Computed values

amorphous HfO2 with 6.7 OH per nm², surface Hf atom (bonded to 6 O, and to N of the adsorbate; 3.3 Å below the adsorbate-free surface's top heavy atom) beside intact adsorbed 1,2,4-triazole, coverage 0.84 per nm² / r2SCAN ΔSCF on r2SCAN+rVV10 geometries (remark: its lab check passed, but had no case like this; one small patch, and a learned potential made the glass; its calibration, in a metal, may not carry over; less sure for a transition metal in a compound) / Hf 4f7/2 core-level binding energy (CLBE, from the surface's pre-adsorption vacuum level, aligned to one measured peak): 20.82 eV
a-SiO2 (4.1 Si-CH3/nm²), Hf atom (bonded to 4 O, and to O of the surface) of intact adsorbed Hf(OMe)4, coverage 0.69 per nm² / HSE06 ΔSCF on r2SCAN+rVV10 geometries (remark: its lab check passed, but had no case like this; one small patch, and a learned potential made the glass; its calibration, in a metal, may not carry over; less sure for a transition metal in a compound) / Hf 4f7/2 core-level binding energy (CLBE, from the surface's pre-adsorption vacuum level, aligned to one measured peak): 21.50 eV